First-principles data

Compound & System & Method & Remark & Result \\
\hline
4H-SiC & O interstitial complexed with antisite Si on the C sublattice (O$_{i}$–Si$_{C}$), 4H polytype, charge +1, spin 1/2, on the quasi-cubic site of C, about C1 symmetry, nucleus: C with 4 Si at 1.89 to 1.91 Å, 2.88 Å from the atom with the most spin & DFT-HSE06 & this charge is never the stable one & isotropic ¹³C hyperfine coupling constant 86.3 MHz; dipolar part of the ¹³C hyperfine interaction, (A∥ − A$_{iso}$)/2 14.1 MHz; site spin magnetisation (Voronoi-cell integration) 0.152 electrons; N$_s$↑ − N$_s$↓ in the atom's PAW sphere 0.014 electrons; p-orbital spin population in the atom's PAW sphere 0.077 electrons \\
cubic diamond (C) & Be on a lattice site complexed with Be on a lattice site (Be$_{C}$–Be$_{C}$), charge 0, spin 1, about C3v symmetry, nucleus: C with 4 C at 1.54 to 1.55 Å, 2.46 Å from the atom with the most spin, mean of 3 alike & PBEsol on HSE06 geometries & - & isotropic ¹³C hyperfine coupling constant 4.48 MHz; dipolar part of the ¹³C hyperfine interaction, (A∥ − A$_{iso}$)/2 1.55 MHz; site spin magnetisation (Voronoi-cell integration) 0.021 electrons \\